Simulation summary

[the RPA on two polymorphs (on r2SCAN's orbitals)] F1 O2 V1 in Cc: random-phase approximation (RPA) energy referenced to the alternative crystal structure = -7 meV atom⁻¹
[the RPA on two polymorphs (on r2SCAN's orbitals)] Fe1 Na1 O3 in Cmcm: random-phase approximation (RPA) energy referenced to the alternative crystal structure = 72 meV atom⁻¹
[the RPA on two polymorphs (on r2SCAN's orbitals)] alpha-LiAlH4 in P21/c: random-phase approximation (RPA) energy referenced to the alternative crystal structure = 11 meV atom⁻¹
[the RPA on two polymorphs (on r2SCAN's orbitals)] LiI in P63/mmc: random-phase approximation (RPA) energy referenced to the alternative crystal structure = 20 meV atom⁻¹